Computed values

SiO₂/Si(001) (model 2), O atom (bonded to 2 Si at 1.62 to 1.64 Å with an angle of 144°; 3.5 Å from the defect's centre; 2.8 Å into the Si from the interface) at a regular Si-Si bond with added H (charge 0; spin moment 1 μB; 1.8 Å into the Si from the interface) in a stack | HSE06 hybrid DFT (remark: one small model of the interface; atoms move off their sites; the passivant doesn't stay bonded at the defect; the named bond stays whole, and another breaks) | intrinsic-atomic-orbital (IAO) charge of O (ground state) -0.89 e
La-doped HfO2/SiO2 on Si(001), O atom (bonded to 2 Si at 1.64 to 1.66 Å with an angle of 145°; 1.7 Å from the defect's centre; 0.1 Å into the Si from the Si/SiO2 interface at the channel's upper face) at a Si dangling bond (backed by two Si and one O) (charge 0; spin moment 1 μB; 0.5 Å into the Si from the Si/SiO2 interface at the channel's upper face) in a stack | HSE06 hybrid DFT (remark: one small model of the interface) | intrinsic-atomic-orbital (IAO) charge of O (ground state) -0.88 e
o-HfO₂(100)/a-SiO₂ heterostructure, added O atom (bonded to 2 Si at 1.60 Å with an angle of 136°; 6.1 Å into the amorphous SiO2 from the interface) at interstitial O (charge 0; 6.2 Å into the amorphous SiO2 from the interface) in a stack | HSE06 hybrid DFT (remark: one small model of the interface) | intrinsic-atomic-orbital (IAO) charge of O (ground state) -0.90 e